Within DFT-HSE06, interstitial Ca in diamond cubic silicon in Fd-3m (charge +1, spin 1/2, about C3v symmetry, nucleus: Si with 4 Si at 2.31 to 2.51 Å and 1 Ca at 2.55 Å, 2.55 Å from the atom with the most spin) (remark: probably depends on the cell's size; the isotropic part lacks core polarization) is found to have an isotropic ²⁹Si hyperfine coupling a of -119 MHz and an axial ²⁹Si hyperfine coupling b (A∥ = a + 2b) of -2.47 MHz.

An O atom (bonded to 1 In, 1 Ga and 2 Zn; to 1 In, 1 Ga and 1 Zn without the defect; 3.73 Å from the defect) at an O vacancy holding two H (charge 0; as two H on metals; the missing O was bonded to 2 In, 1 Ga and 1 Zn; nearest metals Ga at 1.7 Å, Zn at 2.0 Å, In at 2.2 Å, In at 2.6 Å and Zn at 3.3 Å) in a-InGaZnO4 model prepared by cooling at 3 K/ps was studied in DFT-r2SCAN (remark: such values missed their lab check; a learned potential made the glass), where its quadrupole coupling C_Q of ¹⁷O equals -2.42 MHz and its field-gradient asymmetry η equals 0.51.